LAK with a full core hole on r2SCAN geometries predicts that an O atom (neighbours Zn at 1.98 Å (which has 5 O), Zn at 1.99 Å (4 O), Zn at 2.04 Å (4 O), In at 2.05 Å (5 O)) in a-InGaZnO4 at a low density of 5.53 g/cm³ (quenched structure 8, no defects, broadening of 1 eV, energy axis shifted so the ZnO peak matches experiment) (remark: such values missed their lab check; a learned potential made the glass) has a photon energy at which the O K-edge absorption cross section first reaches 0.25 Mb of 531.36 eV, an O K-edge XAS centroid (528–548 eV) of 538.45 eV, a position of the 1st of 4 absorption peaks at the O K edge of 534.9 eV, a photon energy of O K-edge absorption peak 2 of 4 of 536.5 eV, an O K-edge absorption peak energy (3rd of 4 peaks) of 538.4 eV and an O K-edge XAS peak position (4th of 4 peaks) of 544.4 eV.